{"formula": "bare monoclinic-phase HfO2 (001) substrate", "case": "surface Hf atom (bonded to 5 O, and to Cl of the adsorbate; 0.6 Å below the adsorbate-free surface's top heavy atom) beside intact adsorbed ZrCl4, areal coverage of 0.95 per square nanometer", "xc": "HSE06 ΔSCF on r2SCAN+rVV10 geometries", "remark": "its lab check passed, but had no case like this; the surface is metastable, as it has a lower form; partly dissociated, with a bond stretched by over 18%; its calibration, in a metal, may not carry over; a bond of the surface opens; less sure for a transition metal in a compound", "core-level Hf 4f7/2 binding energy (from the vacuum level of the adsorbate-free surface, calibrated to one measured line) [eV]": 22.33}